Computed values

Q: What does r2SCAN give for CuSnZr (P6_3mc)?
A: The DOS near EF (about ±0.2 eV) is 0.374 states/eV per atom, the direction-averaged ωp is 2.843 eV, the basal-plane Drude plasma energy ħω_p is 1.823 eV, the free-carrier plasma energy in the c direction is 4.195 eV, the product of resistivity and electron mean free path, averaged over directions is 24.82 10⁻¹⁶ Ω m² and the ρλ figure of merit for basal-plane transport is 57.12 10⁻¹⁶ Ω m².

Q: What does vdW-DF-cx give for Ag2NbTa3W2 (Pmm2) (on the lattice of Ta3NbW2Ru2)?
A: The DOS near EF (about ±0.2 eV) is 0.825 states/eV per atom.

Task: estimate the WC result for V3Cu (Cmmm) (at 10 GPa).
Answer: DOS near EF (about ±0.2 eV) 0.870 states/eV per atom and Fermi velocity averaged over the Fermi surface 3.400 10⁵ m/s

Q: What does rev-vdW-DF2 give for ScAlNAs (R3m) (on the lattice of GaAlNAs)?
A: The DOS near EF (about ±0.2 eV) is 0.175 states/eV per atom.

Q: What does rVV10+SOC give for TiMo2S4Se2 (P-3m1)?
A: The DOS near EF (about ±0.2 eV) is 0.480 states/eV per atom.

Task: estimate the PBEsol result for CoCrFe4 (F-43m) (on the lattice of CrFe4Pd) (remark: doubtful).
Answer: DOS near EF (about ±0.2 eV) 0.990 states/eV per atom, spin polarization around the Fermi energy -15.06 % and highest spin magnetic moment among all atomic sites 2.486 μB

Task: estimate the HSE06+D3(BJ) result for STeV (P-6m2).
Answer: DOS near EF (about ±0.2 eV) 0.206 states/eV per atom, spin polarization around the Fermi energy -30.11 % and highest spin magnetic moment among all atomic sites 1.393 μB

Q: What does r2SCAN give for PbSe6TiZr (R3)?
A: The DOS near EF (about ±0.2 eV) is 0.642 states/eV per atom.

Q: What does HSE12s give for NiPdZn2As2 (P-4m2) (+0.75% uniaxial strain along [100])?
A: The DOS near EF (about ±0.2 eV) is 0.218 states/eV per atom, the strain energy is 0.216 meV atom⁻¹ and the longitudinal stress in uniaxial tension (+) or compression (−) is 0.652 GPa.

Task: estimate the PBEsol result for NScZr (P-6m2) (-1.5% biaxial strain in the (11-20) plane).
Answer: DOS near EF (about ±0.2 eV) 0.360 states/eV per atom, strain energy 6.101 meV atom⁻¹ and ⟨σ∥⟩ (tension positive) -4.357 GPa

Q: What does LDA give for TiV (Cmmm) (on the lattice of TiNb)?
A: The DOS near EF (about ±0.2 eV) is 2.549 states/eV per atom, the Fermi velocity averaged over the Fermi surface is 2.762 10⁵ m/s and the highest spin magnetic moment among all atomic sites is 0.000 μB.

Task: estimate the r2SCAN result for Ga2Ni3Y (Cmmm).
Answer: DOS near EF (about ±0.2 eV) 0.723 states/eV per atom, direction-averaged ωp 5.284 eV and product of resistivity and electron mean free path, averaged over directions 9.016 10⁻¹⁶ Ω m²

Q: What does HSE12s give for Lu4SnC2Sb (P-6m2)?
A: The DOS near EF (about ±0.2 eV) is 0.231 states/eV per atom.

Task: estimate the MS-PBEl result for LiZrCu4 (F-43m) (+3% shear strain between [110] and [001]).
Answer: DOS near EF (about ±0.2 eV) 0.566 states/eV per atom

Q: What does r2SCAN give for MgSn2HgS4 (P2/m)?
A: The DOS near EF (about ±0.2 eV) is 0.186 states/eV per atom, the polycrystalline shear modulus in the Voigt-Reuss-Hill approximation is 16.40 GPa, the isotropic Young's modulus in the Voigt–Reuss–Hill (VRH) scheme is 45.45 GPa, the polycrystalline Poisson's ratio ν (Hill average) is 0.386, the polycrystalline longitudinal sound velocity is 3.976 km/s and the isotropic aggregate VS is 1.715 km/s.

Q: What does r2SCAN give for Co3Ni2Pd (P-6m2) (-1.5% biaxial strain in the (11-20) plane)?
A: The DOS near EF (about ±0.2 eV) is 0.911 states/eV per atom, the spin polarization around the Fermi energy is -69.55 %, the highest spin magnetic moment among all atomic sites is 2.034 μB, the strain energy is 4.949 meV atom⁻¹ and the ⟨σ∥⟩ (tension positive) is -4.629 GPa.

Q: What does HISS give for Al2Ru3W (P4/mmm) (-1% biaxial strain in the (100) plane)?
A: The DOS near EF (about ±0.2 eV) is 0.250 states/eV per atom and the ⟨σ∥⟩ (tension positive) is -4.545 GPa.

Task: estimate the rSCAN result for Mo2N2TiZr (Pm).
Answer: DOS near EF (about ±0.2 eV) 0.532 states/eV per atom

Q: What does LDA give for SiB (R3m)?
A: The DOS near EF (about ±0.2 eV) is 0.236 states/eV per atom and the Fermi velocity averaged over the Fermi surface is 12.39 10⁵ m/s.

Q: What does optB86b-vdW give for 1T-NbTe2 (at 0.5 GPa)?
A: The DOS near EF (about ±0.2 eV) is 0.689 states/eV per atom and the Fermi velocity averaged over the Fermi surface is 4.298 10⁵ m/s.

Task: estimate the HISS result for Zr6PtAg (Pm-3).
Answer: DOS near EF (about ±0.2 eV) 0.472 states/eV per atom

Task: estimate the r2SCAN result for La2Au (P-3m1).
Answer: DOS near EF (about ±0.2 eV) 1.022 states/eV per atom, direction-averaged ωp 3.521 eV, basal-plane Drude plasma energy ħω_p 3.393 eV, free-carrier plasma energy in the c direction 3.762 eV, product of resistivity and electron mean free path, averaged over directions 17.37 10⁻¹⁶ Ω m² and ρλ figure of merit for basal-plane transport 18.77 10⁻¹⁶ Ω m²

Task: estimate the LDA result for NiPdSn2 (P4/mmm).
Answer: DOS near EF (about ±0.2 eV) 0.516 states/eV per atom and Fermi velocity averaged over the Fermi surface 6.366 10⁵ m/s

Task: estimate the PBEsol result for TiAu2 (I4/mmm) (+2.4% biaxial strain in the (100) plane).
Answer: DOS near EF (about ±0.2 eV) 0.587 states/eV per atom, Fermi velocity averaged over the Fermi surface 2.411 10⁵ m/s, spin polarization around the Fermi energy 23.77 %, highest spin magnetic moment among all atomic sites 0.297 μB, strain energy 4.854 meV atom⁻¹ and ⟨σ∥⟩ (tension positive) 2.218 GPa